DFT results

## SiO2/Si(110) system with nitrogen incorporation, O atom (bonded to 2 Si at 1.62 Å with an angle of 163°; 3.1 Å from the defect's centre; 0.7 Å into the amorphous SiO2 from the interface) at a Si dangling bond (backed by three Si, a centre of the Pb family) (charge +1; 1.1 Å into the Si from the interface) in a stack
hybrid DFT (HSE06) results
remark: one small model of the interface
q_IAO(O) in the ground state: -0.90 e